Calculated properties

According to r2SCAN, intermetallic BaCu2Zn3 (P6/mmm, No. 191) has a field gradient Vzz (Ba) of 12.1 ×10²¹ V/m², a field gradient's asymmetry (Ba) of 0.00, a quadrupole coupling size (Ba) of 69.1 MHz, a highest NQR line (Ba) of 34.6 MHz, a field gradient Vzz (Cu) of -1.12 ×10²¹ V/m² and a field gradient's asymmetry (Cu) of 0.00. According to r2SCAN, ZrMoN2 (zirconium molybdenum nitride) (Pnma, No. 62) has a field gradient Vzz (Zr) of 3.41 ×10²¹ V/m², a field gradient's asymmetry (Zr) of 0.59, a quadrupole coupling size (Zr) of 14.5 MHz, a highest NQR line (Zr) of 4.11 MHz, a field gradient Vzz (Mo) of 1.86 ×10²¹ V/m² and a field gradient's asymmetry (Mo) of 1.